Computed values

According to r2SCAN, CaAu2In in P4/mmm has an energy of formation of -0.57 eV per atom.
At the PET-OMat-S (machine-learned potential) level, AgZnIn2 in Amm2 shows an energy of formation of 0.01 eV per atom.
At the r²SCAN+rVV10 level, monoclinic HgAu₂GeS₂Se₂ in C2, monoclinic shows an energy of formation of -0.19 eV per atom.
At the LDA level, MgIn2S4 in I-4 shows an energy of formation of -0.92 eV per atom.
At the PET-OMAD-S (machine-learned potential) level, monoclinic AlGaB₂N₄ in Pm, monoclinic shows an energy of formation of -0.97 eV per atom.
At the PBEsol level, AuAg4Sn in C2/m shows an energy of formation of -0.05 eV per atom.
According to PBEsol, trigonal CSn₃ in P3m1, trigonal has an energy of formation of 0.50 eV per atom.
According to r²SCAN+SOC, orthorhombic Ti₃NbC₂Si₂ in Pmm2, orthorhombic has an energy of formation of -0.34 eV per atom.
At the r2SCAN level, monoclinic PbSi₃Ge₄ in Pm, monoclinic shows an energy of formation of 0.13 eV per atom.
According to PBEsol, cubic Cu₂Lu in Fd3̄m, cubic has an energy of formation of -0.20 eV per atom.
At the r2SCAN level, orthorhombic PbCdSTe in Pmm2, orthorhombic shows an energy of formation of -0.52 eV per atom.
According to HSE06, tetragonal CuPdAsO in P4/nmm, tetragonal has an energy of formation of -0.20 eV per atom.
At the HSE06 level, K2NaIBr2 in Immm shows an energy of formation of -1.76 eV per atom.
At the PET-OMat-S (machine-learned potential) level, monoclinic Bi₂Ag₂RbNaK₂ in Pm, monoclinic shows an energy of formation of -0.30 eV per atom.
According to LAK, tetragonal SnCaO₂S in P4mm, tetragonal has an energy of formation of -2.17 eV per atom.
According to r2SCAN, monoclinic Bi₂Au₂K₃Cs in Pm, monoclinic has an energy of formation of -0.52 eV per atom.
According to PBEsol+SOC, cubic ZnAuYLa in F4̄3m, cubic has an energy of formation of -0.53 eV per atom.
According to HSE06, HfNbN in Pmn21 has an energy of formation of -1.19 eV per atom.
At the rMS-RPBEl level, Ni3C in R-3c shows an energy of formation of 0.12 eV per atom. In experiments on Ni3C (hexagonal, R-3c), the formation enthalpy is 36 kJ/mol (298 K).
At the vdW-DF-C09 level, monoclinic IrCs₄O₄ in C2/m, monoclinic (remark: doubtful: it includes the strain energy of another functional's geometry) shows an energy of formation of -1.52 eV per atom.
At the PET-MAD-S 1.6 (machine-learned potential) level, tetragonal La₂ZnN₂ in I4/mmm, tetragonal shows an energy of formation of -1.15 eV per atom.
At the PBEsol level, monoclinic InTl₂Sc₆S₃ in C2/m, monoclinic shows an energy of formation of -1.24 eV per atom.
According to r²SCAN+D3(BJ)-ATM, Bi3SbSe2Te4 in R3m (remark: doubtful: it includes the strain energy of another functional's geometry) has an energy of formation of -0.27 eV per atom.
According to r2SCAN, cubic InNiPtHf in F4̄3m, cubic has an energy of formation of -0.67 eV per atom.